According to r²SCAN+rVV10, Pb2ScSbO6 in Fm-3m has a mean electron effective mass of 0.32 electron masses. At the r²SCAN+rVV10 level, LuInF₆ in R3̄ shows a mean electron effective mass of 0.59 electron masses. According to HSE06 with spin-orbit coupling where it matters, ScInF₆ in R3̄ (carriers: electrons) has a mean electron effective mass of 0.70 electron masses. According to DFT-r2SCAN, InSnF₃ in R3̄ has a mean electron effective mass of 0.96 electron masses. According to r²SCAN+rVV10, Li₂PbF₆ in P4₂/mnm has a mean electron effective mass of 0.97 electron masses. At the r²SCAN+rVV10 level, PbCuBS₃ in P2₁3 shows a mean electron effective mass of 0.86 electron masses. According to r²SCAN+rVV10, LaTiSbO6 in P312 has a mean electron effective mass of 1.15 electron masses. At the r²SCAN+rVV10 level, LiInSiO4 in Pnma shows a mean electron effective mass of 0.42 electron masses.